DFT results

Formula & Space group & Case & Theory & Remark & Substitution energy [eV] \\
\hline
TaWN2 & Pmm2 & Hf substituting for Ta, 1 in 8 & SevenNet-0 (machine-learned potential) & - & -1.36 \\
NbYSe$_{4}$ & #10 & $\mathrm{W_{Nb}}$ defect, substitution level 1/4 & DFT (r2SCAN) & doubtful: it includes the strain energy of another functional's geometry & 2.25 \\
vacancy-ordered double perovskite PtCs$_{2}$I$_{6}$ & - & $\mathrm{Al_{Pt}}$ defect, substitution level 1/4 & r2SCAN+rVV10 & doubtful: it includes the strain energy of another functional's geometry & -1.49 \\
Te5Se & C2 & Sb substituting for Se, 1 in 6 & SevenNet-l3i5+D3(BJ) (machine-learned potential) & - & -0.10 \\
NbSiC$_{2}$ & #156 & $\mathrm{N_{C}}$ defect (next to 4 Si), substitution level 1/16 & DFT-PBE & - & -1.10 \\
Ti$_{2}$CO$_{2}$ & #119 & $\mathrm{As_{C}}$ defect, substitution level 1/5 & PBE+D3(BJ) & - & -1.22 \\
TaVC & P-3m1 & Zr substituting for V, 1 in 8 & LAK & doubtful: it includes the strain energy of another functional's geometry & 0.34 \\
TaGaSr$_{2}$O$_{6}$ & #87 & $\mathrm{F_{O}}$ defect (4-fold site), substitution level 1/18 & DFT (r2SCAN) & - & 1.42 \\